{"formula": "IrPtGa2", "sg": "P4/mmm, No. 123", "xc": "DFT (r2SCAN)", "width of hyperbolic range [eV]": 0.00, "mean interband ε2 from 800 to 2500 nm": 21}
{"formula": "ordered CaIn0.8Ga0.2", "sg": "P4/mmm, No. 123", "xc": "DFT (r2SCAN)", "width of hyperbolic range [eV]": 0.00, "mean interband ε2 from 800 to 2500 nm": 13}
{"formula": "VRuPd", "sg": "Cmc2_1, No. 36", "xc": "DFT (r2SCAN)", "width of hyperbolic range [eV]": 0.00, "mean interband ε2 from 800 to 2500 nm": 60}
{"formula": "Ba2Au3Sn4Bi", "sg": "P-4m2", "xc": "DFT (r2SCAN)", "width of hyperbolic range [eV]": 0.00, "mean interband ε2 from 800 to 2500 nm": 35}
{"formula": "Ba2AuAl7", "sg": "P4mm", "xc": "DFT (r2SCAN)", "width of hyperbolic range [eV]": 0.00, "mean interband ε2 from 800 to 2500 nm": 33}
{"formula": "Bi3Se4", "sg": "Cmmm, No. 65", "xc": "r2SCAN+rVV10", "width of hyperbolic range [eV]": 0.17, "mean interband ε2 from 800 to 2500 nm": 5.2}
{"formula": "ScNiZn4", "sg": "Pmma, No. 51", "xc": "DFT (r2SCAN)", "width of hyperbolic range [eV]": 0.00, "mean interband ε2 from 800 to 2500 nm": 42}
{"formula": "Y2Co3Si", "sg": "P63/mmc", "xc": "DFT (r2SCAN)", "width of hyperbolic range [eV]": 0.00, "mean interband ε2 from 800 to 2500 nm": 36}